Computed values

1. Bi12CoTa3O28 (P1): r2SCAN volume 15 Å³/atom
2. tetragonal HgCd₄Ga₂Se₈ (I-4m2): r2SCAN+rVV10 shear modulus 17 GPa, Young's modulus 45 GPa
3. CeTi2O6 (C2/m): HSE06 with spin-orbit coupling excess of the least direct gap over the band gap by HSE06 with spin-orbit coupling 0.10 eV, narrowing of HSE06's band gap by spin-orbit coupling 0.12 eV
4. monoclinic Ga₂Ti₂O₇ (P2₁/c): the study of doping limits (r2SCAN, against HSE06's band edges) n-type doping limit below the conduction-band bottom 1.03 eV, p-type doping limit above the valence-band top 1.90 eV
5. Zr3N (R-3c): r2SCAN volume 18 Å³/atom
6. tetragonal ZnBeTe₂ (I-42d): r2SCAN+rVV10, harmonic lowest optical phonon at Γ (negative if imaginary) by r2SCAN 69 cm⁻¹, highest phonon at Γ without the LO shift by r2SCAN 473 cm⁻¹, lowest phonon among the waves that double the cell (negative if imaginary) by r2SCAN 53 cm⁻¹, most imaginary phonon (negative, or 0 if there is none) by r2SCAN 0 cm⁻¹, top of the phonon spectrum by r2SCAN 473 cm⁻¹, mean phonon frequency by r2SCAN 203 cm⁻¹
7. Rb4LaBi(IO3)10 (C2): r2SCANh energy of formation -0.8 eV/atom
8. Bi5Ru2O12 (C2/m): r2SCAN calculated least direct gap 0.77 eV, calculated band gap with spin-orbit coupling 0.65 eV